First-principles data

| formula | symmetry | case | theory | remark | result |
|---|---|---|---|---|---|
| CrNi3Te4 | P-43m, #215 | neutral Cr vacancy (V_Cr), calculated in a cell of 32 atoms | PBEsol | - | density of electronic states g(E) within roughly 0.4 eV on either side of the Fermi level 0.664 states/eV per atom; spin polarization P close to the Fermi level 1.33 %; net spin magnetic moment per cell 1.592 μB; largest local spin magnetic moment μ_spin 0.800 μB |
| Ti7C3N4 | R-3m | B substituting for N (site 2 of 2), 8.33% B | PBEsol | - | density of electronic states g(E) within roughly 0.4 eV on either side of the Fermi level 0.303 states/eV per atom |
| Cr3Si (trichromium silicide) | Pm-3n, #223 | Sn-on-Si substitution (Sn_Si), substitution level 1/8 | PBEsol | - | density of electronic states g(E) within roughly 0.4 eV on either side of the Fermi level 0.707 states/eV per atom |
| Ti5NbCN5 | P3m1, #156 | - | LDA | doubtful: the k-mesh, or the interpolation on it, may be too coarse | density of electronic states g(E) within roughly 0.4 eV on either side of the Fermi level 0.386 states/eV per atom |
| Ti4InN2S | Amm2, #38 | - | WC | - | density of electronic states g(E) within roughly 0.4 eV on either side of the Fermi level 0.503 states/eV per atom |
| NbWTe4 | P-3m1, #164 | Ta-on-W substitution (Ta_W), substitution level 1/6 | r2SCAN+rVV10 | - | density of electronic states g(E) within roughly 0.4 eV on either side of the Fermi level 0.543 states/eV per atom |
| Ca2FeWO6 | R3 | - | SOGGA | - | density of electronic states g(E) within roughly 0.4 eV on either side of the Fermi level 0.292 states/eV per atom; spin polarization P close to the Fermi level -99.69 %; largest local spin magnetic moment μ_spin 3.620 μB |
| NiAs-type AlAs | P63/mmc | Se substituting for Al, 1 in 18 | HISS | - | density of electronic states g(E) within roughly 0.4 eV on either side of the Fermi level 0.134 states/eV per atom |